First-principles data

Mo/Al(100) (single adatom) by r2SCAN+rVV10 (remark: the adatom is metastable, as it's lower once it enters or rearranges the surface; functionals disagree on its spin) -> nearest-neighbour distance to Al at the preferred adsorption site 2.52 Å, perpendicular height over the clean surface's highest atom, in the most favorable site 1.17 Å, absolute Hirshfeld spin moment of the adatom at its most stable site 1.92 Bohr magnetons
an O vacancy holding two H in amorphous InGaZnO4 (cooled at 270 K/ps), mean over sites by HSE06 (relaxed in HSE06) (remark: a learned potential made the glass; not checked against measurements) -> energy of reaction per H for incorporation of H from H2 gas into the vacancy, q = 0 before and 0 after filling, EF at CBM (negative = exothermic) 0.17 eV, energy of reaction per H for incorporation of H from H2 gas into the vacancy, q = +2 before and 0 after filling, EF at CBM (negative = exothermic) 0.10 eV
rhenium at the coincidence-lattice interface of copper (111) with the (0001) face of β-phase Si3N4, 0.50 nm² of interface per solute atom, surface cell ratio 9:1, relative rotation 0°, residual Si3N4 strain -0.3% / -0.3% by RPBE (remark: not checked against measurements; an idealized interface, with no sites tried inside the Si3N4) -> ΔE_seg for the most stable segregation site, bulk Cu substitutional reference (negative = attractive) -0.50 eV
α-cristobalite SiO2(101) with 4.9 single silanols per nm², etch step (*O)3Ti(OH) + HF(g) + H2O(g) → (*O)3TiF + H2O(g) + H2O(g) (HF replacing OH, with H2O as the proton's relay; Ti in place of the reacting Si atom), 1.63 nm² cell by HSE06-D3(BJ)//r2SCAN+rVV10 with a ωB97M-V cluster correction (remark: r2SCAN+rVV10 missed its lab check on barriers; a barrierless path may exist; a higher saddle may lie on the way; the saddle covers only a later part of the step) -> activation energy barrier with the start of the path taken as zero 0.11 eV, ΔETS vs. isolated reactants -1.54 eV, overall activation barrier including desorption (largest uphill energy difference from any state to a later one) 1.30 eV
diamond cubic Si [Fd-3m], Rh on Si's site, charge 0, spin 1/2, about C3v symmetry, nucleus: Si with 4 Si at 2.34 to 2.35 Å, 2.34 Å from the atom with the most spin, mean of 3 alike by r2SCAN on HSE06 geometries (remark: sensitive to the k-mesh; the isotropic part lacks core polarization) -> isotropic ²⁹Si hyperfine parameter A_iso 3.35 MHz, anisotropic ²⁹Si hyperfine constant b (A∥ = a + 2b) 0.59 MHz
gas-phase dissociative electron attachment e⁻ + SiMe2I → SiMe2 + I⁻ by B2GP-PLYP-D3(BJ)//ωB97X-D3(BJ) (remark: not checked against measurements) -> thermodynamic threshold (T = 0 K) -0.49 eV
O at an interstitial site in amorphous In-Ga-Zn oxide (In:Ga:Zn = 1:3:2 at. ratio), at a site where it rests at charge 0 as a peroxide ion, with O bonded to Ga at 1.96 Å, Zn at 2.13 Å, and O bonded to Ga at 1.94 Å, Ga at 2.19 Å, Fermi level at the conduction band minimum, against ½O2 by DFT-HSE06 (remark: a learned potential made the glass; not checked against measurements, and a related check on crystals missed; a single hole may be bound too weakly; one site in one model) -> ΔEf (charge -1) 0.09 eV
a free-standing (111) film of 6 cation layers cut from polar orthorhombic (Pca21) HfO2, polar axis c, bare by r2SCAN on r2SCAN+rVV10 geometries (remark: not checked against measurements; includes the effect of the field from its faces' net charge) -> slab energy in excess of the bulk crystal divided by the total area of both surfaces 1.538 J m-2, energy with respect to the bulk monoclinic (P21/c) phase 420.9 meV per cation
an isolated pair of neutral Zr and Nb atoms, lowest electronic state found, relative to the separate atoms by scalar-relativistic LDA (remark: not checked against measurements) -> E_int at R = 1.3 Å 39.75 eV, E_int at R = 1.4 Å 21.61 eV, E_int at R = 1.5 Å 10.14 eV, E_int at R = 1.6 Å 3.064 eV, E_int at R = 1.8 Å -3.667 eV, E_int at R = 2 Å -5.596 eV
CoSi2 (fluorite, C1), Σ11 (113)[1-10] symmetric tilt GB, Mn on Co site, 0.94 nm² per solute atom by RPBE (remark: not checked against measurements; the fracture surfaces are metastable) -> change in ideal work of separation per segregant atom, Rice-Wang thermodynamic model, segregant remaining at its as-fractured site (negative if embrittling) -0.11 eV
isolated B⁰–Mo⁰ atom pair, unrestricted formalism, lowest electronic state obtained by scalar-relativistic r2SCAN -> net number of unpaired electrons at 0.4 Å 1, net number of unpaired electrons at 0.45 Å 1, net number of unpaired electrons at 0.5 Å 1, net number of unpaired electrons at 0.6 Å 1, net number of unpaired electrons at 0.7 Å 1, net number of unpaired electrons at 0.8 Å 1
polar orthorhombic (Pca21) HfO2 with Al on 6.25% of the cation sites and compensating vacancies on 1.56% of the O sites, with the dopants filling adjacent cation planes in turn, normal to the polar phase's c axis, stress-free, Hf30Al2O63 cell by DFT (LDA) -> average low-frequency dielectric constant at constant strain 21.1, static relative permittivity εr along the long axis a at constant strain 18.9, ε22(0), electronic plus ionic, at fixed strain 23.0, clamped static relative permittivity along the polar axis c 21.5
α-Al2O3 [R-3c], Ni on Al's site, charge -1, 2 unpaired electrons, no free-carrier scattering, 1e20 defects/cm³ by PBEsol (partly with r2SCAN force constants) + T-matrix and Boltzmann transport (remark: the same calculation in r2SCAN missed its lab check on dopants that give free carriers; the defect's scattering is probably a little low; leaves out scattering by the defect's spin or reorientation) -> mean phonon-defect scattering rate at 2 THz (force-constant perturbation only) 0.086 ns⁻¹, mean phonon-defect scattering rate at 3 THz (force-constant perturbation only) 0.45 ns⁻¹, mean phonon-defect scattering rate at 4 THz (force-constant perturbation only) 1.6 ns⁻¹, mean phonon-defect scattering rate at 6 THz (force-constant perturbation only) 13 ns⁻¹, mean phonon-defect scattering rate at 8 THz (force-constant perturbation only) 28 ns⁻¹, mean phonon-defect scattering rate at 12 THz (force-constant perturbation only) 79 ns⁻¹
gas-phase reaction SnCl2(OH)2 → SnCl(OH)2 + Cl by a collision-limit estimate on r2SCAN-D4//PBE0-D3(BJ) (remark: not checked against measurements) -> maximum possible log10 k∞ at 200 °C, k∞ in s⁻¹ -21.7, maximum possible log10 k∞ at 300 °C, k∞ in s⁻¹ -15.0, maximum possible log10 k∞ at 400 °C, k∞ in s⁻¹ -10.3
amorphous Si3N4 with 4.3 NH2 and 4.3 NH per nm², H2 adsorbed on a full inhibitor layer of HCOOH (bound by HCOOH + NH2* → CHO2* + NH3; 4.3 per nm²), 1.16 nm² cell, gas at 10 Pa by transition-state theory on optB88-vdW//r2SCAN+rVV10 (remark: r2SCAN+rVV10 missed its lab check on layers' densities and losses; one patch of a glass that a learned potential made; the slab has a lower form) -> log10 of the equilibrium fractional coverage by the intact molecule at 250 °C, ignoring reactions -7.5
HfZrO4 (HZO) [Pc], pair made of aluminum incorporated on the hafnium sublattice and an oxygen vacancy defect, polar orthorhombic phase, Hf and Zr in alternate (001) planes, charge +2, spin 1/2, on the O site with 2 Hf and 2 Zr at a mean 2.19 Å, about C1 symmetry, nucleus: O with 1 Al at 1.94 Å, 1 Zr at 2.36 Å and 1 Hf at 2.50 Å, with the most spin by r2SCAN on HSE06 geometries -> ¹⁷O quadrupolar coupling constant CQ -11.1 MHz, spin-up minus spin-down electron count in the atom's Voronoi cell 0.692 electrons
Co(0001) with 1.2 Br per nm² on its terrace, etch step *CoBr + *Br → CoBr2(g) (the Co is an adatom, and takes Br from the terrace), 0.84 nm² cell by r2SCAN+rVV10 (remark: the saddle may be that of another motion) -> net Bader charge on the reacting Br atom at the saddle point -0.49 e
reaction Ru(cyclo[C(C(CH3)2)CHCHC(CH3)CHCH])(tmm)* → Ru(tmm)* + cyclo[C(C(CH3)2)CHCHC(CH3)CHCH]* on Ru(0001), tmm: trimethylenemethane by rev-vdW-DF2 -> length of the breaking Ru-C bond in the transition state 3.40 Å, ν_imag of the transition state (magnitude, slab frozen) 52 cm-1, Bader charge on the adsorbate in the transition state (net) -0.96 e, change in forward activation energy on including zero-point energy -0.04 eV
nitrogen incorporated in place of oxygen in an amorphous oxide of In, Ga and Zn in the atomic ratio 5:1:3, first shell of the O site before the defect is introduced: Ga at 1.85 Å, Zn at 1.94 and 1.95 Å by DD-PBE0 (remark: a learned potential made the glass; not checked against measurements, and a related check on crystals missed; a single hole may be bound too weakly; one site in one model) -> Ec − ε(0/1+) 1.09 eV, Ec − ε(1−/0) 1.06 eV, ε(0/1+) − Ev 1.88 eV, ε(1−/0) − Ev 1.90 eV
Al(CH3)2Cl adsorbed on Mo(111) by detailed balance with unit sticking on RPBE//rev-vdW-DF2 (remark: the same calculation in rev-vdW-DF2 missed its lab check on binding energies) -> base-10 logarithm of the desorption rate constant in s⁻¹ at 200 °C -3.4, base-10 logarithm of the desorption rate constant in s⁻¹ at 300 °C 0.4, base-10 logarithm of the desorption rate constant in s⁻¹ at 400 °C 3.1
gas-phase dissociation IrCp(CO)(PF3)⁺ → IrCp(PF3) + CO⁺ by ωB97M-V//ωB97X-D3(BJ) (remark: not checked against measurements; a ground state's spin is unsure) -> dissociation energy at 0 K 9.77 eV
P42/nmc tetragonal ZrO2, Y on 6.25% of cation sites, compensating O vacancies on 1.56% of O sites, in-plane cell vectors of the polar phase's (111) plane scaled by +3% biaxial strain, own orientation of lowest energy, one special quasi-random Zr30Y2O63 cell by r2SCAN+rVV10 (remark: the tetragonal cell is distorted, and is tetragonal only on average) -> crystal density 5.837 g/cc, effective polar phonon frequency ω_eff 212 cm-1
wurtzite gallium(III) nitride, nitrogen vacancy defect, charge +2, spin 1/2, about C3v symmetry, nucleus: Ga with 3 N at 1.89 to 1.90 Å, with the most spin, mean of 3 alike by DD-PBE0 on HSE06 geometries (remark: this charge is never the stable one; the isotropic part lacks core polarization) -> A_iso(⁶⁹Ga) 70.7 MHz, Ga-69 dipolar hyperfine constant A_dip (A∥ = A_iso + 2A_dip) 27.5 MHz
Sc,Nb-codoped polar orthorhombic ZrO2 (Pca2₁) with 6.25% Sc and 6.25% Nb on the cation sites, fully relaxed, single Zr28Sc2Nb2O64 SQS by DFT (LDA) -> average low-frequency dielectric constant at constant strain 25.2, static relative permittivity εr along the long axis a at constant strain 21.9, ε22(0), electronic plus ionic, at fixed strain 27.5, clamped static relative permittivity along the polar axis c 26.2
wet-etch reaction in which liquid water breaks the Si-Si bond of silicon modeled as a SiH2(OH)-SiH2OH cluster, associative reaction in pure water with 3 more waters included explicitly by ωB97M-V/C-PCM//B3LYP-D4 (remark: this method missed its lab check) -> Gibbs free energy barrier at 25 °C (largest rise from the reactants or any preceding minimum) 109.4 kJ mol⁻¹, decadic logarithm of the Eyring–Polanyi rate per bond in s⁻¹ at 25 °C in neat water -6.4
aqueous silicon–hydrogen bond oxidation in the Si(GeH3)2(SiH3)–H cluster model of SiGe with HO2⁻ as the oxidizing agent, extra explicit H2O: 3, etchant: 1 mol/L, reaction type: multistep oxidation by ωB97M-V/C-PCM//B3LYP-D4 (remark: this method missed its lab check; the change with temperature is unreliable; probably too high, as this functional overestimates saddles with a long O-O bond) -> log10(k_Eyring/s⁻¹) per bond at 80 °C with 1 mol/L etchant -1.7
isolated Ni⁰–Sn⁰ atom pair, zero of energy at infinitely separated atoms, lowest electronic state obtained by scalar-relativistic MP2 (remark: not checked against measurements; far from CCSD(T), as second order isn't enough) -> E_int at R = 1.5 Å 11.64 eV, E_int at R = 1.6 Å 5.191 eV, E_int at R = 1.8 Å -1.705 eV, E_int at R = 2 Å -4.407 eV
NiSi (nickel monosilicide) [Pnma], Au_{i} migration, lattice parameters b < a < c by optB86b-vdW on r2SCAN geometries (remark: not checked against measurements) -> activation energy for migration in the [010] direction 2.32 eV, migration barrier within the (100) plane 2.49 eV, migration barrier in all three dimensions 2.60 eV, transition-state solution energy of Au, highest saddle, vs. elemental bulk Au 4.49 eV
cyclo[C(CH)CCHCHCH] adsorbed on Pt(111) by r2SCAN+rVV10//rev-vdW-DF2 (remark: the same calculation in rev-vdW-DF2 missed its lab check) -> formation energy (reference species: CH4(g), H2(g)) 7.10 eV
gaseous VOCl3, name: trichlorooxovanadium by ωB97M-V//ωB97X-D3(BJ) (remark: not checked against measurements; unsure, as CCSD(T) disagrees) -> vertical first electron affinity 3.19 eV, adiabatic electron affinity 3.80 eV, vertical detachment energy of the anion 4.30 eV
bare TiSi2(001) in the C54 phase, reaction C3H9Si* + H2 → C3H10Si + H* at a full inhibitor layer of (dimethylamino)trimethylsilane (bound by SiMe3(NMe2) → SiC3H9* + C2H6N*; 1.3 per nm²), 1.57 nm² surface unit cell by r2SCAN+rVV10 (remark: this method missed its lab check on layers' densities and losses; a higher saddle may lie on the way; the slab has a lower form) -> saddle-point energy relative to the isolated reactants 0.23 eV
gaseous AsH2(CF3), name: (trifluoromethyl)arsine by ωB97X-D3(BJ) -> zero-point vibrational energy 0.826 eV, ω_min (harmonic) 134 cm-1, maximum harmonic wavenumber ν̃_max 2286 cm-1